Simulation summary

compound	symmetry	case	theory	remark	result
AuZr$_{2}$	I4/mmm	(1 0 0) face, t$_{film}$ = 8.3 Å	DFT-LDA	doubtful: it includes the strain energy of another functional's geometry	surface energy γ 2.06 J/m^2
rock-salt lithium hydride	-	(1 1 0) face, t$_{film}$ = 8.5 Å	DFT-LDA	-	ionization potential (IP) 4.51 eV
GaIn$_{5}$As$_{2}$P$_{4}$	P1	-	DFT (PBEsol)	-	ΔE$_{f}$ -0.22 eV per atom
TiSi$_{2}$O$_{6}$	C222	neutral Si$_{\mathrm{Ti}}$, 36 atoms per supercell	HSE03	-	calculated maximum bandgap in the neighbourhood of the Fermi energy 5.593 eV; calculated electronic gap between occupied and empty levels 5.593 eV
Nb$_{2}$SC MAX phase	P6$_{3}$/mmc	neutral C$_{\mathrm{i}}$, 32 atoms per supercell	DFT (PBE)	-	mean density of states in a window of roughly ±0.4 eV centred on E$_{F}$ 0.406 states/eV per atom
Ag$_{3}$CuBr$_{4}$	P$\bar{4}$3m	-	GFN1-xTB (tight binding)	-	bulk modulus K 41 GPa
orthorhombic nickel germanide	-	(1 0 0) face, t$_{film}$ = 10.8 Å	revPBE	-	mean density of states in a window of roughly ±0.2 eV centred on E$_{F}$ 0.459 states/eV per atom
BiSrBaCl	P4/mmm	(1 1 0) face, t$_{film}$ = 6.6 Å	HSE06 hybrid DFT	-	calculated VBM–CBM gap 1.26 eV
ordered WS$_{1.5}$Se$_{0.5}$	P2$_{1}$/m	freestanding sheet, thickness 1 layer	HSEsol	-	calculated VBM–CBM gap 2.44 eV
K2OsBr6	Fm-3m	neutral Os vacancy, 36-atom cell, from the pure elements	DFT (PBE)	doubtful: it includes the strain energy of another functional's geometry	energy of formation 2.86 eV
GeCrTe3	-	V substituting for Cr in a sheet, 25% V	DFT (PBEsol)	-	E$_{vac}$ − E$_{F}$ 5.01 eV
zirconium nitride (ZrN)	P6$_{3}$/mmc	(10$\bar{1}$0) face, t$_{film}$ = 5.5 Å	r2SCAN meta-GGA	-	mean density of states in a window of roughly ±0.2 eV centred on E$_{F}$ 0.351 states/eV per atom
MoSrBaO$_{4}$	I4mm	-	DFT-LDA	-	mean density of states in a window of roughly ±0.4 eV centred on E$_{F}$ 0.361 states/eV per atom
CuAl	-	thin film exposing the (11$\bar{2}$0) face, thickness ≈ 10 Å, Sn substituted for the outermost Al	DFT (PBEsol)	-	calculated VBM–CBM gap 0.00 eV
Pb$_{8}$SSe$_{3}$Te$_{4}$	C2/m	Bi$_{\mathrm{Te}}$ (site 2 of 2), 25% Bi substitution	r2SCAN meta-GGA	-	calculated maximum bandgap in the neighbourhood of the Fermi energy 0.490 eV; calculated electronic gap between occupied and empty levels 0.000 eV
Hf$_{2}$CSi	Pmn2$_{1}$	Sb$_{\mathrm{Si}}$, 1 in every 8 substituted	DFT (PBEsol)	-	substitution energy E$_{sub}$ 0.17 eV
Ru2Pt	R32	neutral Ru vacancy (next to 4 Pt and 8 Ru), 24-atom cell, Pt-rich	r2SCAN meta-GGA	-	energy of formation 1.54 eV
MgCdZn4O6	P3m1	-	SevenNet-0 (machine-learned potential)	-	ΔE$_{f}$ -1.57 eV per atom
ordered Sn$_{0.5}$Ge$_{0.5}$	P$\bar{3}$m1	-	DFT (PBE)	-	mean atomic volume 30.5 Å³/atom
Bi4S3Te3	Cm	Se substituting for S (site 1 of 3), 1 in 9	PBE+D3(BJ)	-	lattice parameter a 7.264 angstrom; length of lattice vector b 4.196 angstrom; c-axis lattice parameter 19.47 angstrom; mean dopant–neighbour distance over the 6 closest atoms 3.046 angstrom; lattice volume change on a per-atom basis 0.620 %
Bi$_{2}$MgO$_{6}$	P4$_{2}$/mnm	-	r²SCAN+D3(BJ)	-	mean atomic volume 12.6 Å³/atom
3C-silicon carbide	-	(1 1 0) face, H-terminated 12.3 Å slab	DFT (PBEsol)	-	electron affinity (EA) 3.38 eV
TaNbAsP	Imm2	(010) surface, 5.1 Å film	r2SCAN meta-GGA	-	E$_{vac}$ − E$_{F}$ 4.53 eV
Ti$_{3}$TaSi$_{4}$	Pmmm	neutral Ti$_{\mathrm{Ta}}$, supercell size: 32 atoms, reference: pure elements	DFT (PBEsol)	-	energy of formation -0.62 eV